DFT results

Cu2GeTe3(010) deposited on ZrSi2(021) by r²SCAN+rVV10 → work of separation (WoS) 1.16 J m⁻², shortest interatomic distance across the interface 2.26 Å, contact potential difference Φ(film) − Φ(substrate) -0.29 eV
Ta(110)–TeO2(100) (paratellurite type) interface by r²SCAN+rVV10 (remark: the interface didn't stay intact; this method failed its lab check) → interfacial cleavage energy 5.16 J m⁻², work of adhesion Wad (at most 2γ_metal) 5.16 J m⁻², wetting angle θ 37 °
RbYS2(0001) deposited on NaHoS2(0001) by r²SCAN+rVV10 → work of separation (WoS) 1.20 J m⁻², shortest interatomic distance across the interface 3.04 Å, interface dipole potential -1.85 eV
Fm-3m ThSe(100) on P-3m1 Hf2N2S(0001) by r²SCAN+rVV10 (remark: this method failed a lab check: work of separation) → work of separation (WoS) 1.40 J m⁻²